Simulation summary

Task: estimate the r2SCANh result for CdBa2As2 [Cmc2_1, no. 36].
Answer: formation energy per atom -1.19 eV atom⁻¹

In experiments on WCl4 (C2/m), the formation enthalpy is -448 kJ/mol (298 K).
Q: What does r2SCAN give for tungsten(IV) chloride [Cmmm, no. 65]?
A: The formation energy per atom is -0.97 eV atom⁻¹.

Task: estimate the r2SCAN result for AgRbF4 [I4/mcm, no. 140].
Answer: formation energy per atom -1.91 eV atom⁻¹

Task: estimate the r2SCAN+rVV10 result for Bi2NiTi4 [I4/mcm, no. 140].
Answer: formation energy per atom -0.35 eV atom⁻¹